First-principles data

crystal & symmetry & theory & result \\
\hline
Mn2GaC & R-3m, rhombohedral & r2SCAN & principal component of the electric field gradient at the manganese site -1.14 ×10²¹ V/m²; asymmetry parameter of the electric field gradient at Mn 0.00; unsigned quadrupole coupling constant (QCC) of Mn 9.09 MHz; highest Mn NQR frequency 2.73 MHz; principal component of the electric field gradient at the gallium site -10.1 ×10²¹ V/m²; asymmetry parameter of the electric field gradient at Ga 0.00 \\
HfZr2N3 & Immm, orthorhombic & r2SCAN & absorptive part of the interband relative permittivity at 3 eV 0.80; absorptive part of the interband relative permittivity at 5 eV 3.0 \\
Mg2Ni7Al12 & P-6, hexagonal & r2SCAN & Re ε_r at 633 nm wavelength -3.2; imaginary permittivity ε″ at 633 nm 20 \\
Ba2Cu6P5 & I4/mmm & r2SCAN & minimum copper–phosphorus bond distance d_min 2.31 Å; minimum barium–phosphorus bond distance d_min 3.34 Å \\
Zr5Zn3 & P4/mmm, tetragonal & r2SCAN & Drude plasma frequency 3.27 eV; v_F,rms 3.25 ×10⁵ m/s; λ × ρ_0 16.1 ×10⁻¹⁶ Ω m²; minimum unscreened plasma frequency 1.97 eV; largest principal plasma frequency 3.75 eV; resistivity × MFP along the best axis 12.7 ×10⁻¹⁶ Ω m² \\
Bi2MnTe4 & R-3m, rhombohedral & r2SCAN+rVV10 shifted to the HSE06 gap & n_∞ 4.41; electronic contribution to the dielectric constant 19.4; refractive index at 589 nm 6.34; birefringence in the long-wavelength limit 0.050; optical birefringence at 589 nm 0.702; direct absorption onset at α = 1 μm⁻¹ 1.36 eV \\
Ba2Cu2Si & R-3m, rhombohedral & r2SCAN+rVV10 & interstitial electron count per f.u. 0.19 \\
Ag3V4O12 & P1, triclinic & r2SCAN & magnetic moment per atom 0.0 Bohr magnetons per atom \\